{"compound": "a-SiO₂ between two TaN(001) contacts (4.0 extra O/nm²)", "system": "O on N's site (in the electrode's outer plane; nearest its centre are O at 0.0 Å, Ta at 2.2 Å and Ta at 2.3 Å) in a stack", "method": "PBEsol on r2SCAN geometries", "remark": "atoms' shifts narrowly missed their lab check; one small model of the interface", "defect-induced initial-state ΔE_B(Ta 4f) for one atom at a distance of 2.2 Å from the defect center [eV]": 0.14, "defect-induced ΔE_B(Ta 4f) (initial state, one atom 2.3 Å from the defect center, lower of 2 distinct values there) [eV]": -0.20, "initial-state ΔBE(Ta 4f) due to the defect (single atom, higher ΔBE of 2 site types 2.3 Å from defect center) [eV]": 0.09, "defect-induced initial-state ΔE_B(Ta 4f) for one atom at a distance of 2.4 Å from the defect center [eV]": -0.03, "defect-induced initial-state ΔE_B(Ta 4f) for one atom at a distance of 2.6 Å from the defect center [eV]": -0.24, "defect-induced initial-state ΔE_B(O 1s) for one atom at a distance of 2.9 Å from the defect center [eV]": 0.07}